Simulation summary

| Crystal | Symmetry | System | Functional | Result |
|---|---|---|---|---|
| tetragonal Zr2N | P42/mnm, #136 | - | revPBE | D(E) averaged from about 0.2 eV below to about 0.2 eV above E_F 0.504 states/eV per atom |
| MgSc | Pm-3m | - | LDA | D(E) averaged from about 0.2 eV below to about 0.2 eV above E_F 1.261 states/eV per atom; mean Fermi speed 3.023 10⁵ m/s |
| hexagonal BaSrV2O6 | P-6m2, #187 | with the lattice vectors of BaSrMn2O6 | PBE | D(E) averaged from about 0.2 eV below to about 0.2 eV above E_F 0.467 states/eV per atom; spin polarization P close to the Fermi level 80.92 %; maximum local spin moment 0.413 μ_B |
| B2 NiMn | Pm-3m | +3% shear strain between [001] and [110] | rSCAN | D(E) averaged from about 0.2 eV below to about 0.2 eV above E_F 0.535 states/eV per atom; spin polarization P close to the Fermi level -40.62 %; maximum local spin moment 3.831 μ_B; energy difference ΔE with respect to the unstrained lattice 4.126 meV/atom; σ_shear 3.464 GPa |